Calculated properties

[r2SCAN+rVV10] Ge2ZnO3 (P2_1/m), using the Sn2ZnO3 cell parameters: calculated minimum vertical band gap = 1.883 eV
[DFT (r2SCAN)] TiGeO4 (I-4m2), on the lattice of TiVO4: calculated minimum vertical band gap = 3.066 eV
[LDA (VWN)] Bi2AlS4I (C2/m), (001) plane strained biaxially by -1%: calculated minimum vertical band gap = 1.214 eV
[HSE06+D3] HfGe2SSe5 (Cm): calculated minimum vertical band gap = 0.967 eV